DFT results

t-zirconia, B_Zr | r2SCAN with HSE06 band edges (remark: a further charge may be stable; this method missed its lab check) | highest stable charge 3 e | lowest stable charge -1 e
hexagonal SiC (silicon carbide) (P63mc), 4H, biaxial tension, εxx = εyy, σzz = 0, z ⊥ (0001) | r2SCAN | mean in-plane true stress (at 12% biaxial strain) 43.4 GPa | mean in-plane true stress (at 14% biaxial strain) 45.9 GPa | mean in-plane true stress (at 16% biaxial strain) 47.6 GPa | mean in-plane true stress (at 18% biaxial strain) 48.5 GPa | mean in-plane true stress (at 20% biaxial strain) 48.7 GPa | mean in-plane true stress (at 22% biaxial strain) 48.5 GPa
W(110) with 3.5 F/nm² on the terrace, etch step *WOF2 + *F → WOF3(g) (the W is an adatom, and takes F from the terrace), cell area 1.13 nm² | transition-state theory on rev-vdW-DF2//r2SCAN+rVV10 (remark: not checked against measurements; a higher saddle may lie on the way; the products lie above the transition state) | log10 of the rate constant of crossing the barrier in s⁻¹ (25 °C) -0.1 | log10 of the rate constant of crossing the barrier in s⁻¹ (250 °C) 5.5 | log10 of the rate constant of crossing the barrier in s⁻¹ (600 °C) 8.5
SiN(CH3)2 on Si-terminated TiSi(210) (b < c < a setting) | optB88-vdW//rev-vdW-DF2 (remark: the same calculation in rev-vdW-DF2 missed its lab check) | formation energy (against CH4(g), NH3(g), SiH4(g) and H2(g)) 0.72 eV